First-principles data

We ran LAK on oxygen vacancy in TiN(001)/a-Ta$_{2}$O$_{5}$/TiN(001) stack (+5.2 O/nm²) (6.2 Å from the electrode's outer plane at interface 1, in the amorphous Ta2O5, at a site bonded to 3 Ta, 8.6×10¹³ per cm²) (remark: one site in one model) and found that its charge state at the electrode's Fermi level is 2 e and its number of Bader electrons that the electrode gains from the defect is 0.60.

When an O atom (bonded to 2 In and 1 Ga at 1.81 to 2.15 Å) in amorphous In-Ga-Zn oxide (In:Ga:Zn = 4:1:1) (defect-free, quenched sample 2) is calculated with LAK on r²SCAN geometries (remark: such values missed their lab check; a learned potential made the glass), the quadrupole coupling C_Q of ¹⁷O is 5.51 MHz.

We ran DFT-PBEsol on wurtzite GaN with 8.33% Lu on the cation sublattice ((0001) film at +3% biaxial strain, one quasi-random Ga44Lu4N48 cell) (remark: not checked against measurements) and found that its lattice constant a is 3.322 Å and its lattice constant c is 5.115 Å.

We ran PBE0-D3(BJ)//ωB97X-D3(BJ) on the gas-phase dissociation Nb(NH2)2 → Nb(NH2) + NH2 (remark: not checked against measurements) and found that its bond dissociation energy at 0 K is 3.87 eV.

We ran RPBE-D3//r²SCAN+rVV10 on SiH3(NMe2) adsorbed on hydroxylated wurtzite ZnO(10-10), with 3.0 terminal OH, 3.0 bridging OH and 3.0 H2O per nm² (coverage 0.75 per nm², intact) (remark: not checked against measurements; at best metastable, as a reacted form is lower in r2SCAN+rVV10) and found that its adsorption energy (negative if bound) is -0.57 eV.

When an I atom (bonded to 3 Zn of the surface) of reacted SiH2I2 (split into H2ISi (on O) and I (on Zn)) on pristine surface of amorphous InGaZnO$_{4}$ (coverage 0.86 per nm²) is calculated with r²SCAN+rVV10 (remark: one small patch, and a learned potential made the glass; other products may be lower), the shortest bond length I-Zn (to the surface) is 2.67 Å, the longest bond length I-Zn (to the surface) is 2.78 Å and the height above the adsorbate-free surface's top heavy atom is -0.7 Å.

When the gas-phase reaction Mg(NEtMe)2 → Mg(NHMe)(NEtMe) + C2H4 is calculated with CCSD(T)//PBE0-D3(BJ) (remark: not checked against measurements), the reaction enthalpy at 298 K is 82.5 kJ/mol.

When gaseous Rh(CO)3(NO)⁻ (doublet, anion of: tricarbonyl(nitrosyl)rhodium) is calculated with ωB97X-D3(BJ), the largest C-Rh-N angle is 125 degrees.

When the reaction O-[C8H11O2Si]* + Ru(EtCp)2 → O-Ru(EtCp)* + [C8H11O2Si]EtCp (Ru(EtCp)2 = bis(ethylcyclopentadienyl)ruthenium) at a full inhibitor layer of trimethoxy(phenyl)silane (bound by SiPh(OMe)3 + H* → SiC8H11O2* + CH4O; 2.1 per nm²), less one molecule per cell, on amorphous SiO$_{2}$ with 4.1 OH/nm² (1.45 nm² cell) is calculated with optB88-vdW//r²SCAN+rVV10 (remark: not checked against measurements; a higher saddle may lie on the way; from a constrained structure, not a true saddle; one patch of a glass that a learned potential made; the reference layer relaxed to a lower form; the slab has a lower form), the transition-state energy (relative to the separated reactants) is 3.30 eV and the activation barrier (from the adsorbed state) is 4.58 eV.

When CH$_{2}$CCH$_{2}$ adsorbed on the Cu (111) facet is calculated with rev-vdW-DF2, the zero-point energy change on adsorption is 0.03 eV, the net Bader charge on the adsorbate is -0.48 e, the work function change on adsorption (one adsorbate per 0.9 nm²) is -0.32 eV and the highest harmonic wavenumber of the adsorbate is 3044 cm-1.

We ran DFT-HSE06 on Co incorporated on the Hf sublattice (Co$_{Hf}$) in monoclinic hafnium(IV) oxide (net spin 5 μB at charge 0 and 4 μB at charge -1) (remark: the same atoms are lower as another defect; from an extrapolated curve; such values missed their lab check) and found that its relaxation energy (charge 0, from the geometry of charge -1) is 1.02 eV and its Huang Rhys factor (charge 0, from the geometry of charge -1) is 31.

We ran LAK on r²SCAN geometries on an O atom (bonded to 2 In and 2 Zn; 2.83 Å from the defect) at an O vacancy holding one H (charge +1; as H on metal; the missing O was bonded to 3 In; nearest metals In at 2.1 Å, In at 2.2 Å, In at 2.6 Å, Zn at 3.3 Å and Zn at 3.5 Å) in amorphous In-Ga-Zn oxide (In:Ga:Zn = 3:1:2) (remark: such values missed their lab check; a learned potential made the glass) and found that its quadrupole coupling C_Q of ¹⁷O is -2.42 MHz.

We ran PBE0-D3(BJ)//ωB97X-D3(BJ) on the protolytic cleavage of a ligand from Zn(C2H5)2 by (CH3)2NNH2 yielding Zn(CH3N(CH3)NH)(C2H5) and C2H6 in the gas phase and found that its reaction enthalpy at 298 K is -48.1 kJ/mol.

When a Ga atom (bonded to 4 O; 3.18 Å from the defect) (the lower in shift of 2 such) at interstitial H (charge +1; as a hydroxyl; nearest metals Zn at 2.5 Å, Zn at 2.5 Å, Zn at 2.5 Å, Ga at 3.2 Å and Ga at 3.2 Å) in a-InGaZnO (In:Ga:Zn = 1:2:1) is calculated with DFT-r2SCAN (remark: not checked against measurements; a learned potential made the glass; without the cell's charged background, about 0.2 eV higher per unit of positive charge; with the core hole its sign may differ), the initial-state Ga 1s binding-energy shift (relative to its element's mean in the defect-free film) is -0.09 eV and the initial-state Ga 1s binding-energy shift (relative to the same atom without the defect) is -0.06 eV.

When the reaction Si-Si + HCl → Si-Cl + H-Si of one molecule with one Si-Si bond in a-SiC:H with 42 at.% H (modeled as Si$_{40}$C$_{44}$H$_{60}$) (at one 2.28 Å bond picked for a low transition state, with the attacked Si bonded to 2 C and 2 Si, and the leaving Si to 3 C and 1 Si at angles of 103°, 112° and 117° to the bond) is calculated with PBE0-D3(BJ) on r²SCAN+rVV10 geometries (remark: the same calculation in r2SCAN+rVV10 missed its lab check on reaction energies; the glass is a bond-switching model; other bonds change too), the reaction energy (from the free gas and the empty glass, negative if favourable) is 0.90 eV.

We ran ωB97M-V//ωB97X-D3(BJ) on gaseous Co(tmeda) (name: (tetramethylethylenediamine)cobalt) (remark: a ground state's spin is unsure; not a one-electron transition, so may not be a spectrum's first strong band) and found that its Co 4s share of the orbital emptied by vertical ionization is 75 %, its N 2p share of the orbital emptied by vertical ionization is 6 %, its share of the orbital emptied by vertical ionization that lies outside the free atoms' occupied shells is 12 % and its root-mean-square radius of the orbital emptied by vertical ionization is 2.0 Å.

When the N-terminated (10$\bar{1}$1) surface of epsilon-phase TaN containing one F-on-Ta point defect at a depth of 0.9 Å (F relaxes off the site) is calculated with rev-vdW-DF2 (remark: metastable, as the impurity lies over 1 eV lower away from the site), the height of F above the clean surface's top atoms is 0.23 Å, the displacement of F from the lattice site is 2.24 Å, the distance from F to the nearest Ta is 2.14 Å, the distance from F to the nearest N is 2.42 Å, the Bader charge of F is -0.72 e and the largest displacement of a host atom is 1.18 Å.

We ran DD-RSH-CAM on Co on a lattice site (Co$_{Si}$) in diamond cubic elemental silicon (remark: may be too deep; this method missed its lab check on levels) and found that its zero phonon line (hole capture at charge -1) is 0.76 eV, its relaxation energy (hole capture at charge -1) is 0.12 eV, its mean phonon energy (hole capture at charge -1) is 42 meV, its lower bound on the Huang Rhys factor (hole capture at charge -1) is 2.9, its classical barrier to nonradiative capture (hole capture at charge -1) is 0.85 eV and its emission peak if radiative (hole capture at charge -1) is 0.64 eV.

We ran r²SCAN+rVV10//rev-vdW-DF2 on the reaction Ir(MeCp)(chd)(g) + 9/2 H2(g) → Ir(s) + 6 C2H4(g) (chd: 1,3-cyclohexadiene) (remark: this method missed its lab check, putting depositions too far uphill) and found that its electronic reaction energy is 0.50 eV, its reaction free energy with each gas at 1 bar (200 °C) is -0.35 eV, its reaction free energy with each gas at 1 bar (300 °C) is -0.63 eV and its reaction free energy with each gas at 1 bar (400 °C) is -0.89 eV.

We ran r²SCAN-D4//ωB97X-D3(BJ) on the gas-phase dissociative electron attachment e⁻ + BClI → BCl + I⁻ (remark: not checked against measurements) and found that its thermochemical threshold energy at 0 K is -0.68 eV.

When scission of surface-bound P2 to 2 surface-bound P atoms on the Al/Rh termination of RhAl(110) is calculated with harmonic transition-state theory on optB88-vdW//rev-vdW-DF2 (remark: the same calculation in rev-vdW-DF2 missed its lab check on barriers; an adsorbate's atoms are at most weakly bonded to each other), the log10 of the forward rate constant in s⁻¹ (200 °C) is 4.8, the log10 of the forward rate constant in s⁻¹ (300 °C) is 6.1 and the log10 of the forward rate constant in s⁻¹ (400 °C) is 7.1.

We ran DD-PBE0 on an O vacancy holding two H in amorphous Ga-Zn oxide (Ga:Zn = 5:1) (8 sampled sites that can trap electrons, Fermi level at the conduction band minimum) (remark: a learned potential made the glass; not checked against measurements) and found that its share of sites whose stable charge is 0 is 100 %.

When an O atom (bonded to 1 In and 3 Zn; 3.82 Å from the defect) at an O vacancy holding one H (charge +1; as H on metal; the missing O was bonded to 4 In; nearest metals In at 1.9 Å, In at 2.3 Å, In at 2.3 Å, In at 2.4 Å and In at 3.8 Å) in amorphous In-Ga-Zn oxide (In:Ga:Zn = 5:1:6) is calculated with DFT-r2SCAN (remark: not checked against measurements; a learned potential made the glass; without the cell's charged background, about 0.2 eV higher per unit of positive charge; with the core hole its sign may differ), the initial-state O 1s binding-energy shift (relative to its element's mean in the defect-free film) is 0.39 eV and the initial-state O 1s binding-energy shift (relative to the same atom without the defect) is 0.12 eV.

We ran detailed balance with unit sticking on rev-vdW-DF2 on NH3 adsorbed on N/Ti-terminated TiN(100) (remark: this method missed its lab check on binding energies) and found that its log10 of the desorption rate constant in s⁻¹ (200 °C) is 7.0, its log10 of the desorption rate constant in s⁻¹ (300 °C) is 8.4 and its log10 of the desorption rate constant in s⁻¹ (400 °C) is 9.3.